DFT results

Crystal & System & Theory & Remark & Result \\
\hline
unsupported 8-cation-layer Hf$_{0.5}$Zr$_{0.5}$O$_{2}$ (011) slab cleaved from the monoclinic P21/c phase & Hf/Zr/Hf/Zr plane sequence, 1 O replaced per side per 38 Å² cell, with 2 Cl for every O removed & r2SCAN+rVV10 & not checked against measurements; the k-mesh can miss a band edge & electron affinity E$_{ea}$ of the termination with the higher vacuum energy, using the bulk conduction band edge 4.50 eV; electron affinity χ of the lower-E$_{vac}$ face, referenced to the bulk conduction band minimum 4.46 eV \\
substrate-free TiO$_{2}$ film (tetragonal rutile, P42/mnm) with (100) orientation and 6 layers of cations & 2×2 surface cell, 54 Å², top and bottom faces each with 1 substitutions of 2 Cl for one O & one-shot HSE06 on r2SCAN+rVV10 orbitals and geometries & not checked against measurements; one-shot gaps come out too wide in this compound; the k-mesh can miss a band edge & electron affinity averaged over both surfaces 4.83 eV; computed band-gap energy (counting any surface states) 4.0 eV \\
a free-standing (112) film of 8 cation layers cut from tetragonal (P42/nmc) HfO2 & indexed on a 3.6 × 3.6 × 5.2 Å cell, at +3% biaxial strain, bare & r2SCAN+rVV10 & not checked against measurements; it may have no barrier to the lower form; only metastable; the k-mesh can miss a band edge & E$_{vac}$ − E$_{CBM}$(bulk) averaged over both faces 1.29 eV \\
slab model of the orthorhombic Pca21 ZrO$_{2}$ (101) surface (free-standing, 8 cation layers) & polar axis ∥ c, double-sided NH$_{3}$ adsorption at 3 per 37 Å² per face & one-shot HSE06 on r2SCAN+rVV10 orbitals and geometries & not checked against measurements; it may have no barrier to the lower form; sensitive to the arrangement of H; only metastable; the k-mesh can miss a band edge & electron affinity from the bulk CBM at the negative polar surface 0.53 eV \\
unsupported 6-cation-layer HfO$_{2}$ ($\bar{1}$11) slab cleaved from the monoclinic P21/c phase & 1 Hf of the second cation layer replaced by Ca, with 1 O vacancy, per 44 Å² cell, no adsorbates & r2SCAN+rVV10 & not checked against measurements; includes a move of the O vacancy to the surface; the k-mesh can miss a band edge & χ (dopant-side surface) 2.07 eV \\